DFT results

1. VPt₂Ag (P4/mmm): HISS calculated band gap 0.00 eV